Task: estimate the r2SCAN meta-GGA result for C interstitial migration in iridium (Ir) in Fm$\bar{3}$m (highest-energy TS for 3D migration, C neighbors: 3 Ir).
Answer: vibrational quantum of C for the lower of two modes orthogonal to the reaction coordinate (rigid host) 107 meV and upper local-mode energy ħω_⊥ of carbon transverse to the path (frozen host) 107 meV

Task: estimate the ωB97X-D3(BJ) result for the gas-phase abstraction WF6 + CH3 → WF5 + CH3F.
Answer: change in entropy from reactants to products at 298 K and 1 bar 49.4 J/(mol K) and ΔZPE of reaction 15.2 kJ/mol

Task: estimate the r2SCAN meta-GGA result for N$_{i}$ in cubic indium oxide (remark: the spin is unsure; a lower state may be missing).
Answer: μ_N in the PAW sphere at defect charge state q = 0 0.36 μ_B

Q: What does ωB97M-V//ωB97X-D3(BJ) give for the gas-phase dissociation RuCpEt⁻ → RuCp + C2H5⁻ (remark: not checked against measurements)?
A: The dissociation energy at 0 K is 3.71 eV.

Task: estimate the DLPNO-CCSD(T)/CBS//B3LYP-D4 plus ωB97M-V/SMD solvation result for SiF$_3$(SiH$_3$) + H$_2$O → SiF$_3$(OH) + SiH$_4$ (in water) (solutes in molecular (undissociated) form, 1 M in pure water, implicit solvation only) (remark: checked against only a few measurements).
Answer: reaction free energy at 25 °C -119.0 kJ/mol

Task: estimate the HSE06 hybrid DFT result for cadmium atom replacing gallium in a free-standing GaS monolayer.
Answer: preferred charge state when the Fermi level lies at the middle of the band gap -1 e, most positive stable charge state 1 e and smallest stable q (signed) -1 e

Task: estimate the DD-r2SCAN result for Cd$_{Al}$ in wurtzite aluminum nitride (global-minimum configuration found for each charge state) (remark: not checked against measurements).
Answer: acceptor ionization energy (0/1−) 1.49 eV, dε(0/-1)/dP, referenced to the VBM 2 meV/GPa and pressure coefficient of E$_C$ − ε(0/-1) 42 meV/GPa

Q: What does r2SCAN meta-GGA give for an O atom (bonded to 1 In, 1 Ga and 1 Zn; 3.84 Å from the defect) at interstitial H (charge +1; as a hydroxyl; nearest metals In at 2.5 Å, In at 2.7 Å, In at 2.7 Å, Zn at 2.7 Å and Ga at 2.7 Å) in a-InGaZnO$_4$ (cooling rate 3 K/ps) (remark: not checked against measurements; a learned potential made the glass; without the cell's charged background, about 0.2 eV higher per unit of positive charge; with the core hole its sign may differ)?
A: The initial-state oxygen 1s core-electron binding energy minus its mean value in the film without defects is -0.07 eV and the defect-induced initial-state shift in the O 1s binding energy of the same atom is 0.26 eV.

Task: estimate the r2SCAN meta-GGA result for an O atom (bonded to 2 Ga and 1 Zn; 3.03 Å from the defect) at interstitial H (charge +1; as a hydroxyl; nearest metals Ga at 2.4 Å, Ga at 2.6 Å, In at 2.6 Å, Ga at 2.8 Å and Ga at 2.9 Å) in amorphous phase of In-Ga-Zn-O with 1:4:1 cation stoichiometry (remark: not checked against measurements; a learned potential made the glass; includes a lasting rearrangement of the glass; without the cell's charged background, about 0.2 eV higher per unit of positive charge; with the core hole its sign may differ).
Answer: initial-state oxygen 1s core-electron binding energy minus its mean value in the film without defects -0.32 eV and defect-induced initial-state shift in the O 1s binding energy of the same atom -0.05 eV

Task: estimate the rev-vdW-DF2 result for the reaction cyclo[CH(SiCl)CHCHCHCH]* → cyclo[CH(Si)CHCHCHCH]* + Cl* on Mo/Si-terminated tetragonal MoSi2(110) (remark: not checked against measurements).
Answer: ΔE of reaction with adsorbates at infinite separation 0.22 eV

Q: What does PW6B95-D3(BJ)//ωB97X-D3(BJ) give for the product complex for the gas-phase ligand-exchange reaction GaF$_3$ + Al(CH$_3$)$_2$Cl → GaClF$_2$ + Al(CH$_3$)$_2$F (S = 0) (remark: not checked against measurements)?
A: The relative enthalpy at 298 K (vs. separated reactants) is -235.8 kJ/mol.

Task: estimate the ωB97M-V//ωB97X-D3(BJ) result for the gas-phase dissociation W(O)Me → WO + CH3 (remark: not checked against measurements; a ground state's spin is unsure).
Answer: dissociation energy at 0 K 2.66 eV